ordered ScIn<sub>0.5</sub>Al<sub>0.5</sub>O<sub>3</sub> (R3), neutral vacant Sc site (Va<sub>Sc</sub>) (site 2 of 2), pure-element reservoirs, 40-atom supercell; PBE; defect formation energy: 12.45 eV
Sr<sub>2</sub>FeH<sub>6</sub> (Fm-3m), neutral interstitial Fe (Fe<sub>i</sub>), pure-element reservoirs, 36-atom supercell; PBE; defect formation energy: 2.47 eV
ordered W<sub>0.25</sub>Mo<sub>0.75</sub>S<sub>1.5</sub>Se<sub>0.5</sub> (P3m1), neutral W antisite on the Mo site (W<sub>Mo</sub>) (site 2 of 3), pure-element reservoirs, 36-atom supercell; PBE+D3(BJ); defect formation energy: 0.16 eV
ordered In<sub>0.4</sub>Al<sub>0.6</sub>Sb (P1), neutral vacant Al site (Va<sub>Al</sub>) (site 3 of 3), pure-element reservoirs, 30-atom supercell; PBE (remark: doubtful); defect formation energy: 2.21 eV
Cs<sub>2</sub>MnF<sub>6</sub> (cesium hexafluoromanganate(IV)) (Fm-3m), neutral vacant Mn site (Va<sub>Mn</sub>), pure-element reservoirs, 36-atom supercell; PBEsol; defect formation energy: 14.37 eV
Li2AgSn (Fm-3m), neutral Sn vacancy, 32-atom cell, from the pure elements; LDA (remark: doubtful: it includes the strain energy of another functional's geometry); defect formation energy: 1.21 eV
Bi<sub>2</sub>SbTe<sub>3</sub> (P3m1), neutral vacant Te site (Va<sub>Te</sub>) (site 3 of 6), pure-element reservoirs, 36-atom supercell; revPBE+D3(BJ) (remark: doubtful: it includes the strain energy of another functional's geometry); defect formation energy: 2.22 eV
MgIr2O4 (Fd-3m), neutral O vacancy, 28-atom cell, from the pure elements; SevenNet-0 (machine-learned potential); defect formation energy: 0.54 eV
Al<sub>4</sub>BAs<sub>5</sub> (Cm), neutral vacant As site (Va<sub>As</sub>) (site 2 of 5), pure-element reservoirs, 30-atom supercell; r2SCAN; defect formation energy: 3.17 eV
NbPBr (P-6m2), neutral P antisite on the Nb site (P<sub>Nb</sub>) (next to 6 P), referenced to the elemental phases, 24 atoms per supercell, biaxial ε<sub>∥</sub> = -0.75% in (0001); PET-OMAD-S (machine-learned potential) (remark: doubtful: it includes the strain energy of another functional's geometry); defect formation energy: 2.04 eV
Na<sub>3</sub>AlP<sub>2</sub> (C2/c), neutral vacant Na site (Va<sub>Na</sub>) (6-fold site), pure-element reservoirs, 24-atom supercell; PET-OMat-S (machine-learned potential); defect formation energy: 1.45 eV
B<sub>6</sub>PN<sub>5</sub> (P31m), neutral O interstitial (O<sub>i</sub>), pure-element reservoirs, 36-atom supercell; MACE-MPA-0 (machine-learned potential); defect formation energy: 1.75 eV
ordered Ga<sub>0.8</sub>Al<sub>0.2</sub>As<sub>0.4</sub>Sb<sub>0.6</sub> (R3m), neutral Al antisite on the Sb site (Al<sub>Sb</sub>) (site 3 of 3), pure-element reservoirs, 30-atom supercell; PBE; defect formation energy: 1.49 eV
TaSiC<sub>2</sub> (P6<sub>3</sub>mc), neutral vacant C site (Va<sub>C</sub>) (next to 3 Si and 1 Ta), pure-element reservoirs, 32-atom supercell; PBEsol; defect formation energy: 1.82 eV
NaYS<sub>2</sub> (sodium yttrium sulfide) (R-3m), neutral vacant Na site (Va<sub>Na</sub>), pure-element reservoirs, 28-atom supercell; SevenNet-l3i5 (machine-learned potential); defect formation energy: 2.50 eV
chalcopyrite ZnSiP2 (I-42d), neutral Zn vacancy, 32-atom cell, from the pure elements; SevenNet-l3i5 (machine-learned potential); defect formation energy: 1.67 eV